First-principles data

bond cleavage in gaseous SbOBr3⁻ yielding SbOBr2⁻ and a neutral Br atom
functional: ωB97M-V//ωB97X-D3(BJ)
remark: not checked against measurements
fragmentation energy at 0 K: 1.15 eV

gas-phase reaction CClI⁻ → CCl + I⁻
functional: ωB97M-V//ωB97X-D3(BJ)
remark: not checked against measurements
fragmentation energy at 0 K: 0.83 eV

reaction HfClBr3⁺(g) → HfClBr2⁺(g) + Br(g)
functional: ωB97M-V//ωB97X-D3(BJ)
remark: not checked against measurements
fragmentation energy at 0 K: 1.60 eV

gas-phase dissociation Ta(tBu)F4⁺ → Ta(tBu)F3 + F⁺
functional: ωB97M-V//ωB97X-D3(BJ)
remark: not checked against measurements
fragmentation energy at 0 K: 14.77 eV

reaction CF3CF2CH3⁺(g) → CH3CFCF3⁺(g) + F(g), parent molecule: 1,1,1,2,2-pentafluoropropane
functional: ωB97M-V//ωB97X-D3(BJ)
remark: not checked against measurements
fragmentation energy at 0 K: 2.13 eV

gas-phase dissociation Al(tBu)Cl2⁺ → Al(tBu)Cl + Cl⁺
functional: ωB97M-V//ωB97X-D3(BJ)
remark: not checked against measurements
fragmentation energy at 0 K: 9.43 eV

gas-phase dissociation NMe2⁺ → MeN=CH2 + H⁺, parent molecule: dimethylaminyl radical
functional: ωB97M-V//ωB97X-D3(BJ)
remark: not checked against measurements; a ground state's spin is unsure; the ion is taken intact, though it has a lower isomer
fragmentation energy at 0 K: 6.09 eV

the gas-phase dissociation Ta(O)Me2⁺ → Ta(O)Me⁺ + CH3
functional: ωB97M-V//ωB97X-D3(BJ)
remark: not checked against measurements
fragmentation energy at 0 K: 3.40 eV

the gas-phase dissociation MoCp2H⁺ → MoCp2⁺ + H
functional: ωB97M-V//ωB97X-D3(BJ)
remark: not checked against measurements
fragmentation energy at 0 K: 2.45 eV

gas-phase reaction CClI2⁻ → CClI + I⁻
functional: ωB97M-V//ωB97X-D3(BJ)
remark: not checked against measurements
fragmentation energy at 0 K: 1.06 eV

gas-phase dissociation InH(OtBu)⁻ → InH⁻ + OtBu
functional: ωB97M-V//ωB97X-D3(BJ)
remark: not checked against measurements
fragmentation energy at 0 K: 3.50 eV

the gas-phase dissociation RuCl2Br2⁺ → RuCl2Br⁺ + Br
functional: ωB97M-V//ωB97X-D3(BJ)
remark: not checked against measurements; a ground state's spin is unsure
fragmentation energy at 0 K: 1.89 eV